Simulation summary

Task: estimate the PBEsol result for the point defect V_{Ge} (q = 0) (site 1 of 3) in Ge3Si3N8 in Pm, No. 6 (periodic cell with 28 atoms).
Answer: largest atomic spin magnetic moment 0.647 μ_B

Q: What does PBEsol give for the point defect v_{Mo} (q = 0) in V2TaMoC4 in C2/m, No. 12 (periodic cell with 32 atoms)?
A: The density of states within about 0.4 eV of the Fermi energy is 0.433 states/eV per atom.

Task: estimate the LDA result for the point defect Sn_{Cd} in MgCdZn2O4 in Amm2, No. 38 (1 out of 4).
Answer: calculated width of the largest electronic gap close to EF 1.195 eV and calculated electronic gap between occupied and empty levels 1.195 eV

Task: estimate the PBEsol result for a (100)-oriented surface of low cristobalite (silicon dioxide) (5.0 Å thick film).
Answer: conduction band minimum below the vacuum level 2.92 eV
In experiments on SiO2 (phase not stated), the electron affinity is 0.9 eV.

Task: estimate the r²SCAN result for substitutional vanadium on the titanium site (site 1 of 2) in HfTi3O8 in Immm, No. 71 (1 out of 9).
Answer: unit-cell parameter a 6.044 angstrom, b lattice parameter 6.555 angstrom, lattice constant c 6.594 angstrom, ⟨d⟩ from the doped site to its 6 NNs 1.950 angstrom and relative change in volume per atom -0.490 %

Q: What does HSE06@PBE give for the α-cristobalite-like carbon dioxide(100) surface (4.1 Å thick film)?
A: The calculated direct gap Eg,dir is 6.900 eV.

Task: estimate the HSE06@PBE result for the 2H-aluminium phosphide(10-10) surface (10.0 Å thick film).
Answer: E_vac − E_VBM 6.19 eV

Task: estimate the PBE+D3(BJ) result for an ultrathin sheet of Bi3SbSeTe5 in Pm, No. 6 (2 monolayers) (remark: doubtful).
Answer: E_vac − E_VBM 4.86 eV

Q: What does MACE-MPA-0 (machine-learned potential) give for VMn7C2 in P4/mmm, No. 123?
A: The ΔHf is -0.06 eV atom⁻¹.

Q: What does PET-MAD-S 1.6 (machine-learned potential) give for the SrTe2(001) surface in Pa-3, No. 205 (15.9 Å thick film)?
A: The surface energy σ is 0.28 J/m².

Task: estimate the PBEsol result for Cu3TaSe3S in R3m, No. 160.
Answer: static dielectric constant κ 7.5

Task: estimate the PBEsol result for the TiNbCN(11-20) surface in R3m, No. 160 (6.1 Å thick film).
Answer: ⟨dNN⟩ 2.040 angstrom, slab thickness between the outermost nuclei 4.649 angstrom and shortest interatomic distance d_min 1.960 angstrom

Task: estimate the PW91 result for the Al2NP(11-20) surface in P3m1, No. 156 (6.9 Å thick film).
Answer: E_vac − E_VBM 5.22 eV

Q: What does PW91 give for the CuPt-ordered Ga2PAs(11-20) surface (3.9 Å thick film) (remark: doubtful: it includes the strain energy of another functional's geometry)?
A: The surface energy σ is 0.54 J/m².

Task: estimate the PBEsol result for a neutral Mn vacancy in a sheet of H2MnO2 (35-atom cell) (remark: not the ground state; doubtful).
Answer: largest atomic spin magnetic moment 4.479 μ_B

Q: What does LDA give for the Mn3Al(110) surface in Fm-3m, No. 225 (8.1 Å thick film) (remark: not the ground state; doubtful: the cells may be in different spin or electronic states, so their differences needn't come from the stated change)?
A: The density of states within about 0.2 eV of the Fermi energy is 1.146 states/eV per atom, the spin polarisation of the electronic states near the Fermi level is 5.50 % and the largest atomic spin magnetic moment is 2.828 μ_B.

Task: estimate the PBE result for NaLiCu2TiSe4 in P-42m, No. 111.
Answer: volume per atom 24.1 Å^3/atom

Task: estimate the PBE result for the (010) surface of HfTiSi2 in Pmc21 (15.4 Å film).
Answer: vacuum work function 3.93 eV

Q: What does PBE give for Ga substituting for Si in TaIrSi in Pnma (25% Ga)?
A: The density of states within about 0.4 eV of the Fermi energy is 0.408 states/eV per atom.

Q: What does revPBE give for the hcp palladium(10-10) surface in P63/mmc, No. 194 (9.4 Å thick film)?
A: The density of states within about 0.2 eV of the Fermi energy is 1.649 states/eV per atom.

Q: What does PBEsol give for the Ti3CN2(100) surface in C2/m, No. 12 (9.0 Å thick film)?
A: The surface energy σ is 3.57 J/m².

Q: What does PBE give for the zincblende cadmium(II) sulfide(110) surface in F-43m, No. 216 (14.4 Å thick film)?
A: The E_vac − E_VBM is 5.96 eV.
In the lab, CdS (phase not stated) shows an ionisation energy of 6.7 eV (single crystal, (110) face, 1x1 surface).

Q: What does r²SCAN give for the point defect Na_{Ni} (q = 0) in Na2NiO2 in Immm, No. 71 (periodic cell with 35 atoms)?
A: The total spin moment per cell is 1 μ_B and the largest atomic spin magnetic moment is 0.207 μ_B.

Task: estimate the PBEsol result for Si5Ge11 in Pm, No. 6.
Answer: ΔHf 0.02 eV atom⁻¹

Q: What does PBE+D3(BJ) give for an ultrathin sheet of 2H β-gallium(II) selenide (2 monolayers)?
A: The conduction band minimum below the vacuum level is 3.95 eV.
In experiments on GaSe (phase not stated), the electron affinity is 3.35 eV.

Q: What does r²SCAN give for Cd2Zn2SiGeS8 in C2/m, No. 12?
A: The electron effective mass m* is 0.32 m₀.

Q: What does PBEsol give for the (100) surface of YTaO4 in P21 (15.3 Å film)?
A: The ⟨dNN⟩ is 2.012 angstrom, the slab thickness between the outermost nuclei is 14.68 angstrom and the shortest interatomic distance d_min is 1.845 angstrom.

Q: What does r²SCAN give for the point defect Ge_{B} in AlBSb2 in R3m, No. 160 (1 out of 7)?
A: The unit-cell parameter a is 4.100 angstrom, the lattice constant c is 20.33 angstrom, the ⟨d⟩ from the doped site to its 4 NNs is 2.754 angstrom and the relative change in volume per atom is 3.544 %.

Q: What does PBE give for the TiNi3Al2(11-20) surface in P-3m1, No. 164 (8.2 Å thick film) (remark: doubtful: it includes the strain energy of another functional's geometry)?
A: The surface energy σ is 1.67 J/m².

Q: What does HSE06@PBE give for lead(II) selenide in Cmcm, No. 63?
A: The calculated direct gap Eg,dir is 1.171 eV.
Experimentally, PbSe (rocksalt, Fm-3m) has a smallest direct gap of 0.29 eV (300 K, direct).

Task: estimate the r²SCAN result for the point defect V_{In} (q = 0) in Zr2InC MAX phase (periodic cell with 32 atoms).
Answer: density of states within about 0.4 eV of the Fermi energy 0.372 states/eV per atom

Task: estimate the LDA result for the point defect V_{Te} (q = 0) in Mo2S3Te in P3m1, No. 156 (supercell size: 24 atoms, reference: pure elements) (remark: doubtful: it includes the strain energy of another functional's geometry).
Answer: E_f 1.74 eV